Calculated properties

Co₂Pd₂Ni₅ (C2/m) was studied in DFT-r2SCAN, where its N(E) within ~0.4 eV of E_F equals 0.976 states/eV per atom, its spin polarization near E_F equals -73.57 %, its Hill-averaged shear modulus G_H equals 82.21 GPa, its Young's modulus (Voigt–Reuss–Hill average) equals 217.8 GPa, its largest single-site spin moment (m_max) equals 2.088 μB and its isotropic Poisson ratio (VRH) equals 0.325. Y₂SiS (I4₁/amd) was studied in DFT (LDA), where its N(E) within ~0.4 eV of E_F equals 0.288 states/eV per atom. Substitutional mercury on the gallium site (4-fold site) in Sr₂Ni₄Ga₃Sn (C222) (1-in-9 replacement) was studied in DFT-r2SCAN, where its N(E) within ~0.4 eV of E_F equals 0.569 states/eV per atom. Neutral interstitial carbon in HfTa₂Nb₂C₅ (C2/m) (simulation box of 30 atoms) was studied in r2SCAN+SOC, where its N(E) within ~0.4 eV of E_F equals 0.286 states/eV per atom. Ca substituting for Mg (next to 2 Ag, 6 Au and 6 Mg) in Mg3Au2Ag2 (C2/m) (1 in 12) was studied in DFT-PBEsol, where its N(E) within ~0.4 eV of E_F equals 0.285 states/eV per atom. Within DFT-HSE06, Ti₃Rh₂In₃ (P6̄2m) is found to have a N(E) within ~0.4 eV of E_F of 0.352 states/eV per atom. Within DFT-PBEsol, substitutional gold on the palladium site in Ti₂PtPd (Cmmm) (1-in-8 replacement) is found to have a N(E) within ~0.4 eV of E_F of 1.060 states/eV per atom. Substitutional sulfur on the selenium site (site 6 of 7) in Hf₃Zr₂Se₇Te₃ (P3m1) (1-in-21 replacement) was studied in MS-B86bl, where its N(E) within ~0.4 eV of E_F equals 0.217 states/eV per atom. Within DFT-r2SCAN, substitutional copper on the iridium site in Ca₃Ir₄Si₄ (I4̄2m) (1-in-12 replacement) is found to have a N(E) within ~0.4 eV of E_F of 0.319 states/eV per atom. Within DFT-PBEsol, substitutional tin on the aluminum site in Au₈Ag₃Al₂ (Cmmm) (1-in-4 replacement) is found to have a N(E) within ~0.4 eV of E_F of 0.324 states/eV per atom. Substitutional cobalt on the palladium site in WPdNi₆ (P4/mmm) (1-in-4 replacement) was studied in DFT-r2SCAN, where its N(E) within ~0.4 eV of E_F equals 0.863 states/eV per atom, its spin polarization near E_F equals -26.29 %, its net spin magnetisation per cell equals 5.294 μB and its largest single-site spin moment (m_max) equals 2.256 μB. PtCu3 (Pm-3m) was studied in LDA+SOC, where its N(E) within ~0.4 eV of E_F equals 0.509 states/eV per atom.